Calculated properties

Lu2TlF7 (100) in #65, film thickness 6.9 Å / GGA-PBEsol / ionization energy 7.71 eV